Simulation summary

Within r²SCAN, a Ga atom (bonded to 4 O; 3.30 Å from the defect) at an O vacancy holding one H (charge -1; as H on metal; the missing O was bonded to 2 In, 1 Ga and 1 Zn; nearest metals In at 1.8 Å, Zn at 1.9 Å, Ga at 2.3 Å, In at 2.6 Å and Zn at 3.0 Å) in amorphous InGaZnO4 (remark: not checked against measurements; a learned potential made the glass; it may ionize in a larger cell; metals trap two of the electrons, and in HSE06 such forms are almost never as stable as charge +1; without the cell's charged background, about 0.2 eV higher per unit of positive charge; with the core hole its sign may differ) is found to have a Ga 1s BE shift (initial state only) vs. mean Ga BE of the defect-free film of 0.10 eV and a Ga 1s binding energy shift in the initial-state approximation, relative to the same atom without the defect of 0.01 eV.
Within r²SCAN, a Ga atom (bonded to 5 O; 3.34 Å from the defect) at an O vacancy holding two H (charge +2; as one H on metal and a hydroxyl; the missing O was bonded to 3 Ga; nearest metals Ga at 1.8 Å, Ga at 2.1 Å, Ga at 2.1 Å, Ga at 3.1 Å and Ga at 3.6 Å) in amorphous In-Ga oxide (In:Ga = 1:5) (remark: not checked against measurements; a learned potential made the glass; without the cell's charged background, about 0.2 eV higher per unit of positive charge; with the core hole its sign may differ) is found to have a Ga 1s BE shift (initial state only) vs. mean Ga BE of the defect-free film of -0.03 eV and a Ga 1s binding energy shift in the initial-state approximation, relative to the same atom without the defect of 0.00 eV.
Within r²SCAN, a Ga atom (bonded to 4 O; 2.23 Å from the defect) at interstitial H (charge -1; as a hydroxyl; nearest metals Ga at 2.2 Å, Ga at 2.2 Å, Zn at 2.4 Å, Ga at 2.9 Å and Ga at 3.1 Å) in amorphous Ga-Zn oxide (Ga:Zn = 2:1) (remark: not checked against measurements; a learned potential made the glass; metals trap two of the electrons; without the cell's charged background, about 0.2 eV higher per unit of positive charge; with the core hole its sign may differ) is found to have a Ga 1s BE shift (initial state only) vs. mean Ga BE of the defect-free film of 0.12 eV and a Ga 1s binding energy shift in the initial-state approximation, relative to the same atom without the defect of 0.00 eV.
A Ga atom (bonded to 4 O; 3.31 Å from the defect) at an O vacancy holding two H (charge 0; as two H on metals; the missing O was bonded to 2 Ga and 1 Zn; nearest metals Ga at 1.7 Å, Ga at 1.9 Å, Zn at 2.0 Å, Ga at 3.0 Å and Ga at 3.2 Å) in amorphous oxide of Ga and Zn in the atomic ratio 5:1 was studied in r²SCAN (remark: not checked against measurements; a learned potential made the glass; with the core hole its sign may differ), where its Ga 1s BE shift (initial state only) vs. mean Ga BE of the defect-free film equals 0.01 eV and its Ga 1s binding energy shift in the initial-state approximation, relative to the same atom without the defect equals -0.14 eV.
A Ga atom (bonded to 4 O; 3.87 Å from the defect) at interstitial H (charge -1; as H on metal; nearest metals Zn at 1.9 Å, In at 1.9 Å, Zn at 2.1 Å, Zn at 2.2 Å and In at 3.4 Å) in a-InGaZnO (In:Ga:Zn = 2:1:3) was studied in r²SCAN (remark: not checked against measurements; a learned potential made the glass; usually not the lowest form at this charge; includes a lasting rearrangement of the glass; without the cell's charged background, about 0.2 eV higher per unit of positive charge; with the core hole its sign may differ), where its Ga 1s BE shift (initial state only) vs. mean Ga BE of the defect-free film equals -0.12 eV and its Ga 1s binding energy shift in the initial-state approximation, relative to the same atom without the defect equals -0.29 eV.
Within r²SCAN, a Ga atom (bonded to 5 O; 2.99 Å from the defect) at interstitial H (charge -1; as a hydroxyl; nearest metals In at 2.6 Å, In at 2.6 Å, Ga at 2.7 Å, Ga at 2.8 Å and Ga at 3.0 Å) in a-InGaZnO (In:Ga:Zn = 1:2:1) (remark: not checked against measurements; a learned potential made the glass; metals trap two of the electrons, and in HSE06 such forms are almost never as stable as charge +1; includes a lasting rearrangement of the glass; without the cell's charged background, about 0.2 eV higher per unit of positive charge; with the core hole its sign may differ) is found to have a Ga 1s BE shift (initial state only) vs. mean Ga BE of the defect-free film of 0.04 eV and a Ga 1s binding energy shift in the initial-state approximation, relative to the same atom without the defect of 0.54 eV.
A Ga atom (bonded to 4 O; 2.98 Å from the defect) at an O vacancy holding two H (charge 0; as two H on metals; the missing O was bonded to 3 Ga; nearest metals Ga at 1.6 Å, Ga at 2.1 Å, Ga at 2.4 Å, In at 3.3 Å and Ga at 3.4 Å) in amorphous oxide of In and Ga in the atomic ratio 1:1 was studied in r²SCAN (remark: not checked against measurements; a learned potential made the glass; includes a lasting rearrangement of the glass; with the core hole its sign may differ), where its Ga 1s BE shift (initial state only) vs. mean Ga BE of the defect-free film equals 0.32 eV and its Ga 1s binding energy shift in the initial-state approximation, relative to the same atom without the defect equals -0.15 eV.
Within r²SCAN, a Ga atom (bonded to 4 O; to 5 O without the defect; 3.86 Å from the defect) at interstitial H (charge -1; as a hydroxyl; nearest metals Zn at 2.4 Å, In at 2.5 Å, In at 2.5 Å, Ga at 2.7 Å and Ga at 2.7 Å) in amorphous In-Ga-Zn oxide (In:Ga:Zn = 2:3:1) (remark: not checked against measurements; a learned potential made the glass; metals trap two of the electrons, and in HSE06 such forms are almost never as stable as charge +1; without the cell's charged background, about 0.2 eV higher per unit of positive charge; with the core hole its sign may differ) is found to have a Ga 1s BE shift (initial state only) vs. mean Ga BE of the defect-free film of 0.33 eV and a Ga 1s binding energy shift in the initial-state approximation, relative to the same atom without the defect of -0.01 eV.